According to optB88-vdW on rev-vdW-DF2 geometries, an ordered monolayer of the thiol C4H10S (R-SH → RS* + ½ H2, R = butyl) on unmodified tungsten (110) (molecular coverage 4.72 nm⁻², 1 per periodic cell) (remark: not checked against measurements) has a reaction energy per molecule (from the uncoated surface and the gas, negative if favourable) of -2.68 eV.
According to r2SCAN+rVV10 on rev-vdW-DF2 geometries, an ordered monolayer of the phosphonic acid C6H7O3P (R-PO(OH)2 → RPO3H* + ½ H2, R = phenyl) on unmodified copper (111) (molecular coverage 4.55 nm⁻², 2 per periodic cell) (remark: not checked against measurements) has a reaction energy per molecule (from the uncoated surface and the gas, negative if favourable) of -1.99 eV and a work function of the uncoated surface of 4.96 eV.
According to optB88-vdW on rev-vdW-DF2 geometries, an ordered monolayer of the amine C4H11N (R-NH2 → RNH2*, R = butyl) on unmodified ruthenium (0001) (molecular coverage 5.29 nm⁻², 1 per periodic cell) (remark: not checked against measurements) has a reaction energy per molecule (from the uncoated surface and the gas, negative if favourable) of -1.39 eV.
At the rev-vdW-DF2 level, an ordered monolayer of the phosphonic acid C11H25O4P (R-PO(OH)2 → RPO3H* + H*, R = 11-hydroxyundecyl, H* on a surface anion) on adsorbate-free monoclinic HfO<sub>2</sub>(001) surface (molecular coverage 3.79 nm⁻², 1 per periodic cell) (remark: not checked against measurements; includes a rearrangement of the surface) shows a reaction energy per molecule (from the uncoated surface and the gas, negative if favourable) of -4.36 eV and a reaction energy per area (from the uncoated surface and the gas, negative if favourable) of -16.5 eV/nm².
At the optB88-vdW on rev-vdW-DF2 geometries level, an ordered monolayer of the carboxylic acid C9H18O2 (R-COOH → RCOO* + ½ H2, R = octyl) on bare Ag(111) (3.97 molecules per nm², 2 per cell) (remark: not checked against measurements) shows a reaction energy per molecule (from the uncoated surface and the gas, negative if favourable) of -1.22 eV.
According to BEEF-vdW on rev-vdW-DF2 geometries, an ordered monolayer of the alcohol C18H38O (R-OH → RO* + H*, R = octadecyl, H* on a surface anion) on bare anatase TiO2(101) (3.45 molecules per nm², 2 per cell) (remark: not checked against measurements; protons moved, so the layer isn't quite the equation's product) has a reaction energy per molecule (from the uncoated surface and the gas, negative if favourable) of -2.02 eV.
At the r2SCAN+rVV10 on rev-vdW-DF2 geometries level, an ordered monolayer of the carboxylic acid C9H18O2 (R-COOH → RCOO* + H*, R = octyl, H* on a surface anion) on bare monoclinic WO3(001) (1.84 molecules per nm², 1 per cell) (remark: not checked against measurements; protons moved, so the layer isn't quite the equation's product) shows a reaction energy per molecule (from the uncoated surface and the gas, negative if favourable) of -1.88 eV.
According to optB88-vdW on rev-vdW-DF2 geometries, an ordered monolayer of the amine C6H7N (R-NH2 → RNH2*, R = phenyl) on unmodified cobalt (0001) (molecular coverage 4.76 nm⁻², 2 per periodic cell) (remark: not checked against measurements) has a reaction energy per molecule (from the uncoated surface and the gas, negative if favourable) of -0.92 eV.
At the r2SCAN+rVV10 on rev-vdW-DF2 geometries level, an ordered monolayer of the alkyne C10H18 (R-C≡CH → RCC* + ½ H2, R = octyl) on unmodified molybdenum (110) (molecular coverage 3.58 nm⁻², 1 per periodic cell) (remark: not checked against measurements) shows a reaction energy per molecule (from the uncoated surface and the gas, negative if favourable) of -4.36 eV and a work function of the uncoated surface of 4.76 eV.
According to optB88-vdW on rev-vdW-DF2 geometries, an ordered monolayer of the carboxylic acid C13H23F3O2 (R-COOH → RCOO* + H*, R = 12,12,12-trifluorododecyl, H* on a surface anion) on bare α-Al2O3(0001) (3.41 molecules per nm², 2 per cell) (remark: not checked against measurements) has a reaction energy per molecule (from the uncoated surface and the gas, negative if favourable) of -3.85 eV.
According to optB88-vdW on rev-vdW-DF2 geometries, an ordered monolayer of the thiol C10H5F17S (R-SH → RS* + H*, R = 1H,1H,2H,2H-perfluorodecyl, H* on a surface anion) on clean Cu<sub>2</sub>O(111) (molecular coverage 3.23 nm⁻², 1 per periodic cell) (remark: not checked against measurements; a non-stoichiometric surface may be more stable; includes a rearrangement of the surface) has a reaction energy per molecule (from the uncoated surface and the gas, negative if favourable) of -2.96 eV.